Calculated properties

Crystal, Space group, Case, experiment, Theory, Remark, Result
Hg2KPd3, P6/mmm, (0001) facet, -, r²SCAN, -, adsorption energy of H by r2SCAN -0.81 eV
Mg4CdTe5, P3m1, Au on Cd's site, -, "the study of a defect (r2SCAN+rVV10, against HSE06's band edges, with one trapped carrier's self-interaction removed)", -, "defect's formation energy in mid-gap, under the growth that favours it 0.63 eV"
As2Ba3O8, R-3m, -, -, r²SCAN, -, net moment 0.00 μB per atom
AgInTe3Zn, C2221, (201) facet, -, r²SCAN, -, surface energy 0.34 J/m²
BaPdSn3, I4mm, (112) facet, -, RPBE, -, adsorption energy of O by RPBE 0.21 eV; adsorption energy of CO by RPBE -0.71 eV; adsorption energy of O less that of CO by RPBE 0.92 eV
Bi3S6Sb, P21/m, (10-2) facet, -, r²SCAN, -, surface energy 0.17 J/m²
CdZn3S4, P-43m, (110) surface, -, r2SCAN+rVV10, -, surface energy 0.65 J/m²
CdLiO4V, Cmcm, -, -, r2SCAN+U, -, energy of formation -2.18 eV per atom
BeCaO2, P212121, -, -, HSE06, -, theoretical band gap 7.14 eV
AsN3Th3, R-3, -, -, HSE06, -, "complexity factor of the holes in HSE06 6.0; hole mass in HSE06, in the lightest direction 1.10 mₑ; hole mass in HSE06, in the heaviest direction 3.24 mₑ; least vertical distance from the holes' band to the next, near its edge, in HSE06 0.08 eV; assured complexity factor of the holes in HSE06 4.8; assured density-of-states mass of the holes in HSE06 4.40 mₑ"
Zn3Te2Se, Cc, -, -, HSE06, -, theoretical band gap 2.16 eV
double perovskite Ca2CrO6Ta, -, (001) facet, -, r²SCAN, -, surface energy 1.48 J/m²
AsSb2Te, R-3m, neutral missing antimony atom, -, r2SCAN+rVV10, -, change of the net moment by a vacancy 0.00 μB
ZrCoGe, Pnma, (112) surface, -, r²SCAN, -, work function 4.13 eV
As15Mg16NP16Sn16, C2, -, -, HSEsol, -, energy of formation -0.36 eV per atom
Zr8C2N3, C2/m, -, -, r²SCAN, -, net moment 0.00 μB per atom
CrPd8, I4/mmm, (301) facet, -, r²SCAN, -, surface energy 1.57 J/m²
wurtzite AsGa, -, -, "AsGa (ZnS type, F-43m): cohesive energy = 146 kcal/mol (atomization enthalpy at 298 K, thermochemical cycle); AsGa (sphalerite, F-43m): density = 5318 kg/m³, or 5.318 g/cm³", r2SCAN+rVV10, -, density 5.33 g/cm³; energy above competing phases 12 meV/atom; cohesive energy 3.47 eV/atom
Al3Ho2, Fdd2, (010) facet, -, r²SCAN, -, work function 3.40 eV
Cu2GaInTe4, I-4, -, -, "HSE06 with spin-orbit coupling where it matters, at 300 K", -, density-of-states mass of the holes in HSE06 0.60 mₑ
Cu3InTe4, I-42m, "neutral In vacancy, In-rich", -, r²SCAN, -, defect formation energy 2.72 eV
InNi3, P63/mmc, -, -, r2SCAN+rVV10, -, volume 12.5 Å³ per atom
Sc3CO2, Immm, -, -, r²SCAN, -, shear modulus 137 GPa; Young's modulus 329 GPa
LaAu, Cmcm, -, -, r²SCAN, -, volume 27.7 Å³ per atom
Mn2O7Tl2, Fd-3m, -, -, r²SCAN, -, bulk modulus 203 GPa
Hf3OZn, Cmcm, -, -, r2SCAN+rVV10, -, density 12.79 g/cm³; energy above competing phases 32 meV/atom; cohesive energy 6.18 eV/atom; states at Fermi level 0.51 per eV per atom
Ca7NaO16V8, C2/m, -, -, HSE06, -, energy of formation -2.68 eV per atom
Mo17N36Os, Cm, (10-1) facet, -, r²SCAN, may be polar, surface energy 2.13 J/m²
NbO8Rb3, I-42m, -, -, r²SCAN, -, depth of the self-trapped hole's level 2.55 eV; hole self-trapping energy 1.18 eV; depth of the level of a hole self-trapped on O 2.55 eV
Ge2O6Si, Ibam, -, -, r²SCAN, -, "mean linear thermal expansion at 300 K in the full quasi-harmonic approximation by r2SCAN 1.0 10⁻⁶/K; share of the positive part of the expansion at 300 K that modes with a negative Grüneisen parameter cancel, by r2SCAN 79 %"
Bi3Li3Mg5Pb, R3m, -, -, r²SCAN, -, bulk modulus 36 GPa
FeLaO6SrTi, F-43m, (110) facet, -, "HSE06, as a correction to r2SCAN+U+rVV10", a learned potential puts a cut that couldn't be used 0.19 J/m² lower; the crystal distorts in a learned potential, ionisation energy by HSE06 7.05 eV; electron affinity by HSE06 at the most stable face 3.64 eV